First-principles data

gaseous CF2C(OH)CHC(CF3)OH by PBE0-D3(BJ) => nearest-neighbor O-H distance 0.96 Å, longest oxygen-hydrogen bond length 0.97 Å, nearest-neighbor C-O distance 1.340 Å, longest carbon-oxygen bond length 1.37 Å, shortest C-C distance 1.330 Å, r_max(C–C) 1.51 Å
amorphous Ga-Zn-O with Ga:Zn = 5:1, O atom (bonded to 2 Ga and 1 Zn; 3.49 Å from the defect) at interstitial H (charge -1; as a hydroxyl; nearest metals Ga at 2.3 Å, Ga at 2.6 Å, Ga at 2.7 Å, Zn at 3.0 Å and Ga at 3.2 Å) by LAK on r²SCAN geometries (remark: such values missed their lab check; a learned potential made the glass; metals trap two of the electrons; includes a lasting rearrangement of the glass) => ¹⁷O quadrupolar coupling constant C_Q 4.46 MHz
aluminium nitride, substitutional Hg impurity at the Al site (Hg_{Al}), charge 0, spin 1/2, about C3v symmetry, nucleus: N with 3 Al at 1.83 to 1.87 Å and 1 Hg at 2.16 Å, 3.54 Å from the atom with the most spin, mean of 3 alike by r²SCAN on HSE06 geometries (remark: in a test radical the isotropic part was over 25% off the all-electron value) => ¹⁴N Fermi contact hyperfine constant 2.31 MHz, ¹⁴N anisotropic hyperfine constant b (A∥ = a + 2b) 3.25 MHz
the reaction MoOCl4* + SiI3* → MoOCl3* + SiClI3* on Si-terminated Mo5Si3(110) by harmonic transition-state theory on r²SCAN+rVV10//rev-vdW-DF2 (remark: the same calculation in rev-vdW-DF2 missed its lab check on barriers; a bond is so stretched that an adsorbate may be little more than its pieces; a much lower path may exist; the path's real top is probably higher; only an estimate, as no saddle converged) => log10 of the reverse rate constant in s⁻¹ at 300 °C, per site at unit coverages -17.6
reaction AlH2(Me-amd)* → AlH2* + Me-amd* on Al/Cu-terminated θ-CuAl2(101), Me-amd: N,N'-dimethylacetamidinate by r²SCAN+rVV10//rev-vdW-DF2 (remark: the same calculation in rev-vdW-DF2 missed its lab check; the top lies below the separated reactants or products) => activation energy from the adsorbed reactant 0.35 eV, apparent activation barrier, referenced to the gas-phase reactant -1.53 eV
4H-carborundum (P63mc, hexagonal), O–vacancy defect pair (O_{C}–V_{C}), C_h–C_k site pair, M(q = +1) = 1 μ_B, M(q = 0) = 0 μ_B by HSE (remark: from an extrapolated curve; such barriers missed their lab check, and real ones can be far lower) => classical hole-capture energy barrier from the crossing of the configuration-coordinate curves, initial charge 0 1.50 eV
an antiparallel bilayer of MgBr2 in AbC AcB stacking, sites lettered from the bottom, anions in capitals by HSE06 on r²SCAN+rVV10 geometries (remark: not checked against measurements) => computed electronic band gap 5.92 eV
rutile germanium(IV) oxide, substitutional Os impurity at the Ge site (Os_{Ge}), charge +1, spin 3/2, about D2h symmetry, nucleus: O with 3 Ge at 1.88 to 1.91 Å, 3.45 Å from the atom with the most spin, mean of 4 alike by HSE (remark: the ground state is unsure) => p-projected spin magnetization within the atom's PAW sphere 0.009 electrons
gas-phase protolysis Si(CH3)3(N(CH3)2) + CH3SH → Si(CH3)2(N(CH3)2)(SCH3) + CH4 by transition-state theory with Eckart tunneling on ωB97M-V//ωB97X-D3(BJ) (remark: this method missed its lab check on rates) => log10 of the bimolecular rate constant in cm³/(molecule·s) at 100 °C (high-pressure limit) -44.2, log10 of the bimolecular rate constant in cm³/(molecule·s) at 200 °C (high-pressure limit) -38.1, log10 of the bimolecular rate constant in cm³/(molecule·s) at 300 °C (high-pressure limit) -34.1, log10 of the bimolecular rate constant in cm³/(molecule·s) at 400 °C (high-pressure limit) -31.3
zirconium(IV) carbide (Fm-3m, cubic), vacancy-mediated migration of Ni, occupying the Zr lattice site, associated with a missing Zr atom by PBEsol on r²SCAN geometries (remark: not checked against measurements) => impurity–vacancy binding energy (positive if attractive) 2.85 eV
fluorinated rutile SnO2(110) with terminal and bridging F coverages of 4.7 and 4.7 nm⁻², Cl atom (in Cl2MoO2; bonded to Mo; one of 2 alike) of reacted MoO2Cl2 (turned into Cl2FMoO2 (with F from the slab, on F and Sn)), 0.78 nm⁻² coverage by r²SCAN ΔSCF on r²SCAN+rVV10 geometries (remark: its lab check passed, but had no case like this; other products may be lower) => Cl 2p3/2 binding energy (referenced to the vacuum level of the adsorbate-free surface, calibrated to one measured line) 204.64 eV
amorphous In-Ga-O with In:Ga = 1:2, O atom (neighbours Ga at 1.81 Å (which has 4 O), Ga at 1.83 Å (4 O), In at 2.21 Å (5 O)), pristine, quenched model 3, 1 eV broadening, energies calibrated against the measured ZnO peak by LAK with a full core hole on r²SCAN geometries (remark: such values missed their lab check; a learned potential made the glass) => photon energy at which the O K-edge absorption cross section first reaches 0.25 Mb 532.82 eV, absorption-weighted mean photon energy ⟨E⟩ at the O K edge from 528 to 548 eV 538.60 eV, E_peak (O K-edge XAS, peak 1 of 2) 534.5 eV, energy of the 2nd of 2 peaks in the O K-edge XANES 539.6 eV
monoclinic hafnium(IV) oxide (P21/c, monoclinic), Ca–H defect pair (Ca_{Hf}–H_{i}), charge 0, spin 1/2, about C1 symmetry, nucleus: Ca with 1 H at 2.18 Å and 7 O at 2.21 to 2.48 Å, part of the defect, 2.48 Å from the atom with the most spin by HSE (remark: this charge is never the stable one; the sign means little, as η is near 1) => ⁴³Ca quadrupolar coupling constant CQ -1.57 MHz, η 0.92
zirconium (P63/mmc, hexagonal), under (0001)[1-100] shear, all other stress components relaxed by GGA-PBEsol => τ_true at shear strain γ = 17.5% 2.52 GPa, τ_true at shear strain γ = 18.4% 2.48 GPa, τ_true at shear strain γ = 19.2% 2.40 GPa, τ_true at shear strain γ = 21% 2.01 GPa
pristine Ru(0001) slab, band of the skeletal bend at N bonded to two C and two Ru (mixed with the skeletal bend at Ru bonded to N and 9 Ru; the 3rd highest in wavenumber of 3 such; one mode per cell) at the reacting site before the step NMe2* → NMe* + CH3* (earlier: NMe2 is adsorbed alone), cell area 1.0 nm² by rev-vdW-DF2 (remark: such values missed their lab check in r2SCAN+rVV10) => harmonic vibrational frequency 293 1/cm
freestanding (011)-oriented antipolar Pbca Hf0.5Zr0.5O2 thin film with a thickness of 8 cation layers, Miller indices referred to a 10.0 × 5.2 × 5.1 Å cell, alternating Hf and Zr planes, 3 H2O adsorbed per 73 Å² cell on each surface by r²SCAN on r²SCAN+rVV10 geometries (remark: not checked against measurements) => total energy referenced to the bulk monoclinic (P21/c) crystal and isolated H2O molecules at T = 0 K 189.9 meV per cation, relative energy of the parent bulk polymorph, referenced to bulk monoclinic P21/c 40.9 meV per cation
the aqueous cleavage of the Si-O bond of Si(CH3)(OH)2-OSiH3 (a cluster model of a low-k organosilicate) by H3PO4, 4 further explicit waters, etchant at 1 mol/L, an alternative to the lowest path found, associative path by ωB97M-V/SMD//B3LYP-D4 (remark: this method missed its lab check) => free energy of activation ΔG_act (25 °C, max. rise from reactants or any prior minimum) 89.1 kJ mol⁻¹
cuprite red copper oxide, substitutional Cl impurity at the O site (Cl_{O}), spin-polarized, total moment 1 μB at charge state 0 and 0 μB at charge state -1, not the lowest-energy structure but a metastable one at charge state 0 by HSE (remark: it has rearranged away from the named sites; one charge is never the lowest (negative U)) => (-1/0) defect level above the top of the valence band 0.71 eV, (-1/0) defect level below the bottom of the conduction band 1.33 eV
gas-phase proton-transfer reaction MoOCl4 + PH3 → MoO(PH2)Cl3 + HCl by PBE0-D3(BJ)//ωB97X-D3(BJ) (remark: the same calculation in ωB97M-V missed its lab check on transition metals' reaction enthalpies) => ΔrH(298 K) 25.6 kJ mol⁻¹
La2Si2O7 in non-crystalline form, reaction La-O + H2 → La-H + H-O of one molecule with one La-O bond, one representative 2.64 Å La–O bond, attacked La bonded to 8 O, leaving O bonded to 1 Si and 3 La at 94°, 98° and 113° to the bond, before the molecule arrives by r²SCAN+rVV10 (remark: a learned potential made the glass) => net atomic charge on the attacked La (Bader) 2.22 e, Bader effective charge of the departing O atom -1.56 e
clean RuAl(110) surface, ordered monolayer of the carboxylic acid C7H6O2 (R-COOH → RCOO* + ½ H2, R = phenyl), grafting density 3.19 molecules/nm², 2 per simulation cell by rev-vdW-DF2 (remark: this kind of calculation missed its lab check; r2SCAN+rVV10's magnetism here may be an artefact; a carboxylate has bent over, and binds through its carbon too; a ring has leant over, and binds through its carbons) => monolayer height, measured from the uncoated surface's highest atom to the molecules' highest atom with H omitted 4.9 Å
slab of Si0.5Ge0.5(100)-(2×1) with one H at each end of every surface dimer, recoil ejection of SiH from the surface, kick along the outward normal to the group SiH as a whole, which has 2 Si-Ge and 1 Si-Si bonds to the surface and whose Si lies 1.50 Å below the highest atom, 1.22 nm² cell at 0 K by r²SCAN (remark: Bader's method divides the host's own bonds unreliably) => net Bader charge of the kicked silicon atom prior to recoil 0.81 e, average Bader charge on the bonded Ge neighbours prior to recoil 0.04 e, average Bader charge on the bonded Si neighbours prior to recoil 0.11 e
hydroxylated (101) face of α-cristobalite SiO2 with 4.9 OH nm⁻² present as single silanols, band of the symmetric Al-C stretch of CH3 bonded to Al (one mode per cell) at the reacting site after the step O-SiMe3* + AlMe3 → O-AlMe2* + SiMe4 (earlier: SiMe3(NMe2) binds at O-H and loses NMe2 as HNMe2), cell area 1.6 nm² by GGA-PBEsol (remark: not checked against measurements; the product may have lower forms; less sure, as it couples to atoms that were held) => absolute IR intensity A per cell (E-field perpendicular to the surface) 6.9 km/mol
interstitial hydrogen in amorphous tin zinc oxide (Sn:Zn = 1:1), mean over the 5 sites having 1 Sn and 1 Zn as neighbours by HSE (remark: a learned potential made the glass; not checked against measurements; in r2SCAN it would probably ionise first at some sites) => lowest saddle-point energy relative to the initial site for one H hop between metals, q = -1 0.89 eV